Computed values

Task: estimate the r2SCAN+U result for NaTiF3 (Fddd).
Answer: E_form -3.13 eV per atom

Task: estimate the r²SCAN result for CsFeOSe (P41).
Answer: E_form -1.35 eV per atom